* triclinic C22H24N4O4Zn [P-1, triclinic]: r²SCAN+rVV10 V_zz at the Zn nucleus -3.34 ×10²¹ V/m², asymmetry parameter of the electric field gradient at Zn 0.77, magnitude of the Zn quadrupole coupling constant 9.85 MHz, max. NQR freq. (Zn) 2.71 MHz
* PbMgZnF6 [P-31c]: DFT-r2SCAN V_zz at the Zn nucleus 1.05 ×10²¹ V/m², asymmetry parameter of the electric field gradient at Zn 0.00, magnitude of the Zn quadrupole coupling constant 3.09 MHz, max. NQR freq. (Zn) 0.928 MHz, V_zz at the F nucleus -4.83 ×10²¹ V/m², asymmetry parameter of the electric field gradient at F 0.73